Ir2Sc7Te2 (031) in Imm2, No. 44 | r²SCAN | surface formation energy: 0.98 J/m^2
wurtzite CdO | HSE06 | total magnetic moment per atom: 0.00 μ_B/atom
Bi2O6W in Aea2, No. 41 | HSE06 | theoretical energy gap: 3.14 eV
Ba2Cr2O13Ti4 in C2/m, No. 12 | r²SCAN+U | crystallographic density D_x: 4.89 g/cm^3 | ΔE vs. competing phases: 1 meV/atom
MnSc2S4 in Fd-3m | r²SCAN with the gap of HSE06, with independent particles | film extinction coefficient at 248 nm: 1.01 | Re(ñ) of the film at 248 nm: 2.55
GdGa in Cmcm, (111) surface | r²SCAN | surface formation energy: 1.09 J/m^2
Sr2LaBiO6 in P21/c | HSE06 | theoretical minimum direct energy gap: 3.93 eV
calcite-type BGaO3, temperature: 300, mass of: Ga, mass: 27.0 | Boltzmann equation in r²SCAN, with Ga's mass set to 27 | relative coherence contribution to the lattice thermal conductivity at 300 K (BTE, r2SCAN, one element's mass changed): 1.98 % | Γ_4ph/Γ_total of heat-carrying phonons at 300 K (r2SCAN, BTE, mass of one element changed): 3.9 % | phonon mean free path at 50% cumulative lattice thermal conductivity at 300 K (BTE, r2SCAN, one element's mass changed): 27.8 nm | r2SCAN phonon thermal conductivity in the a direction at 300 K from Boltzmann transport theory with one element's mass artificially altered: 27.87 W m-1 K-1 | phonon thermal conductivity along the b axis at T = 300 K from r²SCAN Boltzmann transport calculations with the mass of one atomic species modified: 27.87 W m-1 K-1 | c-axis lattice thermal conductivity at 300 K from the Boltzmann transport equation in r2SCAN with the atomic mass of one element altered: 28.49 W m-1 K-1